Computed values

formula; method; remark; result
NiAl(110)/diamond-structured C(001); r2SCAN+rVV10; this method failed its lab check; "interfacial work of separation 3.04 J/m2; W_ad (capped at 2γ_metal) 3.04 J/m2; θ_c 59 degrees"
bilayer PbF4; r2SCAN+rVV10; -; "work of adhesion 0.425 J/m2; shear stiffness 35.3 GPa/nm; vdW gap between facing atomic planes -0.095 Å"
monolayer ZrS3/Au(111) interface; r2SCAN+rVV10 with HSE06 band edges; this method failed a lab check: a barrier's change between two contacts, against spectra; "barrier height Φ_Bn 0.172 eV; barrier height Φ_Bp 1.852 eV"
cubic BAs(110) with a tetragonal NbTe4(110) overlayer; r2SCAN+rVV10; -; "d_min (film–substrate) 2.27 Å; interface dipole potential -1.36 eV"
α-V3S(110) with a cubic LiZn(100) overlayer; r2SCAN+rVV10; -; "interfacial work of separation 1.94 J/m2; d_min (film–substrate) 2.38 Å; ΔΦ (LiZn relative to V3S) -0.23 eV"
rutile RuO2(100) with a hexagonal Co(0001) overlayer; r2SCAN+rVV10; -; "interfacial work of separation 3.14 J/m2; d_min (film–substrate) 1.91 Å"
CaGe deposited on β-Ga2O3(100); r²SCAN; -; specific interface energy γ_i -2.67 J/m2
R-3m Bi2Se3(0001) on F-43m ZnSe(111)A; r2SCAN+rVV10; -; "interfacial work of separation 0.37 J/m2; d_min (film–substrate) 2.87 Å; interface dipole potential -0.47 eV"
wurtz-stannite Cu2MgSiS4(010) with an A15 Nb3Te(111) overlayer; r2SCAN+rVV10; -; "d_min (film–substrate) 2.42 Å; interface dipole potential -0.67 eV"
TiAl(101)/PtCoO2(01−12); r2SCAN+rVV10; this method failed its lab check; "interfacial work of separation 3.83 J/m2; W_ad (capped at 2γ_metal) 3.83 J/m2; θ_c 29 degrees"
In0.0625Ga0.9375As0.625P0.375/Ga0.875Al0.125As interface (substrate: GaAs(001)); HSE06 + spin-orbit coupling; -; "CBM of Ga0.875Al0.125As relative to In0.0625Ga0.9375As0.625P0.375 -0.051 eV; VBM of In0.0625Ga0.9375As0.625P0.375 relative to Ga0.875Al0.125As -0.055 eV; calculated band gap E_g of In0.0625Ga0.9375As0.625P0.375 1.545 eV; calculated band gap E_g of Ga0.875Al0.125As 1.439 eV"
monolayer WSSe (S side down) on W(110); r2SCAN+rVV10; -; "unrelaxed W_sep 1.611 J/m2; interface distance d 2.386 Å; work function Φ of the contact 5.023 eV; E_vac(with sheet) − E_vac(without sheet) -1.082 eV"